Relaxed structures from a DFT study of Ag on C's site in C (Fd-3m)

They can include metastable forms, forms that only their symmetry keeps from distorting, and reference structures, such as a clean host or a free molecule. Many lattices were held, and may come from another functional. Learned potentials proposed many of the starting structures, and made any amorphous part.

A supercell with the defect (1 Ag and 215 C atoms, charge +1), relaxed in HSE06:
216
Lattice="0 0 10.6793 0 -10.6793 0 10.6793 0 0" pbc="T T T"
C 4.228 -6.864 0.222
C 2.004 -4.716 0.231
C 0.443 -10.235 0.445
C 4.007 -10.238 0.443
C 7.572 -10.243 0.443
C 2.231 -8.457 0.449
C 5.824 -8.49 0.435
C 9.341 -8.459 0.444
C 0.425 -6.671 0.443
C 7.572 -6.678 0.441
C 5.804 -4.899 0.444
C 9.337 -4.891 0.442
C 0.406 -3.081 0.436
C 7.568 -3.11 0.444
C 2.223 -1.332 0.443
C 5.787 -1.334 0.445
C 9.338 -1.327 0.443
C 3.999 -3.113 0.451
C 6.692 -9.361 1.334
C 10.22 -9.358 1.335
C 3.115 -9.347 1.334
C 1.297 -7.588 1.35
C 4.939 -7.596 1.318
C 8.455 -7.568 1.335
Ag 3.126 -5.782 1.323
C 6.687 -5.785 1.335
C 10.222 -5.784 1.335
C 1.291 -3.976 1.319
C 8.454 -4.001 1.335
C 3.114 -2.222 1.336
C 6.69 -2.21 1.336
C 10.217 -2.209 1.334
C 1.333 -0.444 1.335
C 4.896 -0.445 1.335
C 8.455 -0.445 1.335
C 4.934 -3.979 1.352
C 2.223 -10.237 2.227
C 5.787 -10.236 2.224
C 9.339 -10.241 2.227
C 0.41 -8.484 2.234
C 4.001 -8.457 2.219
C 7.569 -8.46 2.225
C 5.804 -6.672 2.226
C 9.337 -6.677 2.228
C 0.425 -4.896 2.226
C 7.571 -4.892 2.228
C 2.229 -3.112 2.22
C 5.821 -3.083 2.235
C 9.34 -3.109 2.226
C 0.443 -1.333 2.225
C 4.007 -1.332 2.227
C 7.571 -1.327 2.227
C 2.015 -6.842 2.435
C 4.218 -4.717 2.446
C 1.328 -9.356 3.122
C 4.895 -9.343 3.114
C 8.453 -9.349 3.118
C 6.681 -7.567 3.117
C 10.216 -7.571 3.126
C 8.454 -5.785 3.119
C 6.694 -3.998 3.127
C 10.228 -4.002 3.117
C 1.335 -2.226 3.115
C 4.902 -2.211 3.124
C 8.456 -2.22 3.118
C 3.115 -0.444 3.116
C 6.677 -0.442 3.117
C 10.233 -0.447 3.117
C 3.1 -7.588 3.153
C 1.281 -5.794 3.169
C 4.951 -5.773 3.172
C 3.13 -3.976 3.158
C 0.44 -10.241 4.009
C 4.005 -10.235 4.007
C 7.564 -10.234 4.006
C 2.216 -8.484 4.04
C 5.785 -8.454 4.004
C 9.336 -8.461 4.011
C 4.007 -6.671 4.025
C 7.57 -6.676 4.011
C 2.223 -4.896 4.025
C 9.339 -4.893 4.011
C 0.445 -3.115 4.005
C 4.013 -3.081 4.044
C 7.573 -3.108 4.011
C 2.225 -1.333 4.007
C 5.789 -1.327 4.01
C 9.345 -1.334 4.006
C 0.399 -6.679 4.05
C 5.832 -4.89 4.053
C 3.114 -9.358 4.909
C 6.675 -9.345 4.894
C 10.232 -9.348 4.897
C 1.324 -7.571 4.913
C 4.897 -7.567 4.901
C 8.453 -7.568 4.899
C 3.115 -5.784 4.907
C 6.697 -5.785 4.917
C 10.213 -5.784 4.916
C 1.332 -4.002 4.901
C 4.906 -3.997 4.915
C 8.457 -4.001 4.899
C 3.115 -2.209 4.911
C 6.677 -2.221 4.898
C 10.234 -2.224 4.895
C 1.333 -0.447 4.896
C 4.897 -0.442 4.897
C 8.455 -0.445 4.896
C 2.223 -10.241 5.79
C 5.786 -10.235 5.784
C 9.343 -10.236 5.786
C 0.439 -8.46 5.793
C 4.006 -8.459 5.788
C 7.565 -8.457 5.784
C 2.222 -6.677 5.792
C 5.791 -6.676 5.79
C 9.335 -6.676 5.794
C 0.439 -4.893 5.79
C 4.008 -4.892 5.792
C 7.574 -4.893 5.795
C 2.224 -3.109 5.789
C 5.791 -3.108 5.794
C 9.345 -3.112 5.784
C 0.443 -1.334 5.784
C 4.006 -1.327 5.791
C 7.566 -1.333 5.786
C 1.332 -9.349 6.676
C 4.898 -9.349 6.672
C 8.455 -9.346 6.674
C 3.115 -7.568 6.674
C 6.68 -7.569 6.672
C 10.23 -7.568 6.676
C 1.331 -5.784 6.675
C 4.899 -5.785 6.675
C 8.455 -5.785 6.674
C 3.115 -4.001 6.675
C 6.679 -4.001 6.677
C 10.23 -4.001 6.672
C 1.332 -2.22 6.673
C 4.897 -2.22 6.677
C 8.454 -2.223 6.675
C 3.115 -0.445 6.674
C 6.676 -0.445 6.674
C 10.233 -0.445 6.674
C 0.444 -10.234 7.565
C 4.007 -10.243 7.557
C 7.566 -10.236 7.563
C 2.224 -8.46 7.56
C 5.792 -8.462 7.555
C 9.345 -8.457 7.565
C 0.439 -6.676 7.559
C 4.008 -6.678 7.557
C 7.575 -6.676 7.554
C 2.222 -4.892 7.558
C 5.791 -4.894 7.56
C 9.334 -4.893 7.555
C 0.438 -3.108 7.556
C 4.005 -3.11 7.561
C 7.564 -3.112 7.565
C 2.223 -1.327 7.558
C 5.786 -1.335 7.565
C 9.343 -1.333 7.563
C 3.116 -9.361 8.437
C 1.333 -7.567 8.448
C 4.907 -7.573 8.434
C 8.457 -7.569 8.449
C 3.115 -5.785 8.442
C 6.698 -5.785 8.431
C 10.212 -5.785 8.432
C 1.323 -3.998 8.435
C 4.897 -4.003 8.449
C 8.452 -4.001 8.45
C 3.114 -2.21 8.439
C 6.678 -9.349 8.451
C 10.235 -9.345 8.454
C 6.674 -2.225 8.455
C 10.231 -2.221 8.451
C 1.333 -0.442 8.452
C 4.897 -0.449 8.452
C 8.454 -0.445 8.453
C 2.225 -10.236 9.342
C 5.79 -10.243 9.339
C 9.346 -10.234 9.343
C 0.445 -8.453 9.344
C 4.015 -8.49 9.305
C 7.574 -8.462 9.338
C 2.224 -6.672 9.325
C 5.833 -6.681 9.296
C 9.34 -6.676 9.338
C 0.397 -4.889 9.297
C 4.006 -4.899 9.325
C 7.569 -4.894 9.338
C 2.214 -3.083 9.308
C 5.784 -3.116 9.345
C 9.335 -3.108 9.338
C 0.44 -1.327 9.34
C 4.004 -1.334 9.343
C 7.564 -1.335 9.343
C 4.904 -9.36 10.225
C 1.336 -9.343 10.234
C 8.457 -9.349 10.231
C 3.132 -7.596 10.19
C 6.695 -7.573 10.222
C 10.228 -7.567 10.232
C 1.278 -5.772 10.178
C 4.952 -5.799 10.177
C 8.454 -5.785 10.23
C 3.098 -3.978 10.195
C 6.68 -4.003 10.232
C 10.214 -3.997 10.223
C 1.326 -2.211 10.227
C 4.894 -2.227 10.235
C 8.452 -2.22 10.232
C 3.115 -0.445 10.233
C 6.677 -0.449 10.232
C 10.232 -0.442 10.232
